Computed values

Y3MgNi14 (space group R3m); r2SCAN (remark: metallic, and in good metals electrons carry most of the heat); Pugh ratio (K/G) 2.21; speed of longitudinal sound waves 5.65 km/s; shear sound velocity 3.00 km/s; Debye sound velocity vD 3.35 km/s; Debye temperature (ΘD) 419 K; minimum lattice thermal conductivity κ_min 1.1 W/m-K
Y3Ni4Si4 (space group Immm); r2SCAN (remark: metallic, and in good metals electrons carry most of the heat); Pugh ratio (K/G) 2.22; speed of longitudinal sound waves 6.04 km/s; shear sound velocity 3.20 km/s; Debye sound velocity vD 3.58 km/s; Debye temperature (ΘD) 418 K; minimum lattice thermal conductivity κ_min 1.1 W/m-K